Computed values

Within a mean-field microkinetic model on optB88-vdW//rev-vdW-DF2 (worse than guessing on published processes), thermal ALD of Ru on Ru(0001) from [RuCl2(CO)3]2, then AlH3(N(CH3)3) (doses: 10 Pa for 2 s then 100 Pa for 10 s, with 5 s purges) (remark: this model missed its lab check; the model has no sink for the precursor's carbon, so any that stays limits growth; some by-products' volatility is assumed; saturation is unsure, as dense layers rebuild the surface; growth, with solid C favoured; the co-reactant alone keeps depositing its own metal) is found to have a net growth per cycle of ruthenium at a deposition temperature of 100 °C of 18 atoms/nm².